tetragonal CaRu2Os2B4 (P-4m2, tetragonal) / GGA-PBE / magnetic moment per atom: 0.00 μB per atom
trigonal GdCu2BSe4 (P3_121, trigonal) / r2SCAN+rVV10 (remark: the magnetic order is undecided) / magnetic moment per atom: 0.00 μB per atom
trigonal CaMgZnN2 (P3m1, trigonal) / r²SCAN / magnetic moment per atom: 0.00 μB per atom
Mo2AlC MAX phase (P6_3/mmc, hexagonal) / r²SCAN / magnetic moment per atom: 0.00 μB per atom
hexagonal TlTaSe2 (P-6m2, hexagonal) / r2SCAN+rVV10 / magnetic moment per atom: 0.00 μB per atom
tetragonal NaCd2InTe4 (I-42m, tetragonal) / HSE / magnetic moment per atom: 0.00 μB per atom
orthorhombic Tm3SiC (Cmcm, orthorhombic) / r²SCAN (remark: 4f moments left out) / magnetic moment per atom: 0.23 μB per atom
hexagonal NaCaY2F9 (P6_3, hexagonal) / r²SCAN / magnetic moment per atom: 0.00 μB per atom